First-principles data

Q: What does AMSET (on HSE06's bands) give for cubic Sb2O3 (Fd-3m, no. 227)?
A: The μ_e in the photodiode is 47.3 cm²/Vs and the mobility μ_p of holes in the photodiode material is 4.4 cm²/Vs.

Q: What does AMSET (on r2SCAN's bands) give for monoclinic TlSbP2Se6 (P21, no. 4)?
A: The μ_e in the photodiode is 6.9 cm²/Vs and the mobility μ_p of holes in the photodiode material is 4.0 cm²/Vs.